Simulation summary

formula & symmetry & case & method & remark & result \\
\hline
interstitial Sb in amorphous La$_{2}$O$_{3}$ & - & net charge +3, mean of per-cell minimum-energy sites & r²SCAN & this method missed its lab check; a learned potential made the glass & distance from Sb to its nearest atom 1.97 Å \\
GaAs & F-43m & Sb on As's site at the As core of the Lomer edge dislocation, Burgers vector 1/2⟨110⟩, line along ⟨110⟩, glide plane (001), core structure: 5/7 ring, one defect per 16.0 Å of line & r²SCAN & the crystal between the cell's cores is strongly sheared & distance from Sb to its nearest atom (in the bulk, charge 0) 2.59 Å; Löwdin charge of Sb (in the bulk, charge 0) 0.22 e; relaxation volume (in the bulk, charge 0) 11.3 Å³ \\